Simulation summary

Si-doped Cu(111)/bilayer graphene coincidence interface, substituting on the most compressed Cu site, one solute atom per 0.66 nm², matched at 12:13 surface cells, rotated by 16.1°, graphene strained by -1.5% and -1.5% | r2SCAN+rVV10 (remark: not checked against measurements; an idealized interface, with no sites tried inside the graphene) | energy change on moving the solute from a substitutional site in bulk Cu to the segregation site 0.14 eV
melt-quenched amorphous InGaZnO4 (quench rate 3 K/ps), Zn atom (neighbours O at 2.01, 2.01, 2.05 and 2.12 Å; nearest metal Ga at 2.68 Å; 2.0 Å from the defect) at an O vacancy (charge +1; the missing O was bonded to 2 Ga and 1 Zn; nearest metals Ga at 1.8 Å, Zn at 2.0 Å, Ga at 2.6 Å, Ga at 3.0 Å and Zn at 3.5 Å) | r²SCAN (remark: not checked against measurements; a learned potential made the glass; the isotropic part lacks core polarization; this form is never the stable one in HSE06) | isotropic ⁶⁷Zn hyperfine coupling constant 40.1 MHz | zinc-67 principal hyperfine parameter A of smallest magnitude 36.9 MHz | ⁶⁷Zn hyperfine coupling A_yy (intermediate-magnitude principal value) 37.6 MHz | principal ⁶⁷Zn hyperfine coupling constant of largest magnitude 45.7 MHz